Calculated properties

| formula | functional | C-C distance in the transition state (breaking bond) [Å] | magnitude of the transition state's imaginary frequency (rigid slab) [cm-1] | net Bader charge on the adsorbate in the transition state [e] | zero-point correction to the forward barrier [eV] |
|---|---|---|---|---|---|
| the reaction (Cp)* → CHCHCHCHCH* on Si-terminated Mo5Si3(110) | rev-vdW-DF2 | 2.09 | 361 | -1.63 | -0.08 |